Computed values

[r2SCAN+rVV10] Na2SnS2 (Pbcn): density = 2.95 g/cm³, energy above competing phases = 11 meV/atom, cohesive energy = 3.40 eV/atom